DFT results

formula	symmetry	system	functional	result
C1 Cr1 Na2 O7 S1	P2<sub>1</sub>/m, monoclinic	-	r²SCAN+U	ΔE<sub>hull</sub> 136 meV per atom; density 2.66 g/cm^3
BiScV2O8	P-3m1	-	r²SCAN	ΔE(VB1–VB2) 0.63 eV
Y-V-Pt compound YVPt<sub>6</sub>	P4/mmm, tetragonal	-	r²SCAN	electric field gradient V<sub>zz</sub> at Y 1.00 ×10²¹ V/m²; EFG asymmetry parameter η at the Y site 0.00; electric field gradient V<sub>zz</sub> at V -3.39 ×10²¹ V/m²; EFG asymmetry parameter η at the V site 0.00; V quadrupolar coupling magnitude 4.26 MHz; frequency of the uppermost V NQR line 0.913 MHz
Ge1 O8 Si3	P3<sub>2</sub>21, trigonal	-	HSE06	calculated energy gap 6.97 eV
As1 Ca2 P1 Zn1	Cmc2<sub>1</sub>, orthorhombic	-	HSE06	calculated energy gap 1.56 eV
Al4 As3 Sb1	P-43m, cubic	121Sb Mössbauer spectrum	r²SCAN+rVV10	Sb Mössbauer shift δ (w.r.t. InSb) 1.76 mm/s; quadrupolar coupling constant at the Sb nucleus 0.00 mm/s
Pd-Al-Sn compound Pd<sub>8</sub>Al<sub>2</sub>Sn	C2/m, monoclinic	-	r²SCAN	Pd 4d orbital occupancy per atom 9.4; DOS-weighted average of E − E<sub>F</sub> over occupied Pd 4d states -3.01 eV; Al 3p orbital occupancy per atom 2.0; DOS-weighted average of E − E<sub>F</sub> over occupied Al 3p states -4.01 eV; Sn 5s orbital occupancy per atom 1.3; DOS-weighted average of E − E<sub>F</sub> over occupied Sn 5s states -8.13 eV
TiW4Si10	I4/mmm	-	r²SCAN	interband part of Im ε(ω) at a photon energy of 3 eV 20; interband part of Im ε(ω) at a photon energy of 5 eV 23